Compound, Space group, Case, Functional, Cubic force at classical thermal amplitudes (% of harmonic), Percentage of the inverse lifetime of heat-carrying phonons due to four-phonon collisions, 100 × κC/(κP + κC)
Cu2NiMn3O8, R-3m, at 300 K, r2SCAN+U, 17, 5, 9
EuHCl, P4/nmm, 300 K, r2SCAN, 20, 7, 2